Simulation summary

monoclinic C<sub>8</sub>H<sub>12</sub>Li<sub>2</sub>N<sub>2</sub>O<sub>13</sub> in P2<sub>1</sub>/m, No. 11, (10-1) face, O termination above 2 H, from the bulk band edges by r2SCAN+rVV10 => ionization potential 7.2 eV
ScGe2TaO8 in I-4m2, (100) surface, ending in O over O and ScGe2TaO4, from the bulk band edges by DFT (r2SCAN) => ionization potential 8.1 eV
rock salt strontium telluride in Fm-3m, No. 225, (210) face, half a layer of SrTe termination above SrTe, from the bulk band edges by hybrid DFT (HSE06) => ionization potential 4.9 eV
cubic Mg<sub>3</sub>HgS<sub>4</sub> in P-43m, No. 215, (100) face, Mg (out of MgHg) termination above 2 S, from the bulk band edges by DFT (r2SCAN) => ionization potential 5.6 eV
orthorhombic Ba<sub>2</sub>LaAlTe<sub>5</sub> in Cmc2<sub>1</sub>, No. 36, (010) face, Te termination above Te, from the bulk band edges by r2SCAN+rVV10 => ionization potential 5.9 eV
CoSO4 in Pnma, (100) surface, ending in half a plane of Co over 3 O, from the bulk band edges by hybrid DFT (HSE06) => ionization potential 8.4 eV
monoclinic BiAlS<sub>3</sub> in P2<sub>1</sub>/c, No. 14, (10-1) face, S termination above S and S, from the bulk band edges by r2SCAN+rVV10 => ionization potential 6.5 eV
cubic Cs<sub>2</sub>B<sub>12</sub>H<sub>12</sub> (cesium dodecahydro-closo-dodecaborate) in Fm-3, No. 202, (110) face, H termination above 2 H, B and B<sub>2</sub>H<sub>2</sub>, from the bulk band edges by hybrid DFT (HSE06) => ionization potential 7.9 eV
CoSb2S2O4F12 in P-1, (001) surface, ending in F over F and O, from the bulk band edges by hybrid DFT (HSE06) => ionization potential 9.1 eV
MgMnGa2O6 in R3, (11-20) surface, ending in O over O and O, from the bulk band edges by r2SCAN+U => ionization potential 7.6 eV
MgCl2·H2O in Pnma, (001) surface, ending in H over O, from the bulk band edges by r2SCAN+rVV10 => ionization potential 7.0 eV
monoclinic BaSc<sub>2</sub>Si<sub>3</sub>O<sub>10</sub> in P2<sub>1</sub>/m, No. 11, (100) face, 2 O termination above O, from the bulk band edges by DFT (r2SCAN) => ionization potential 6.9 eV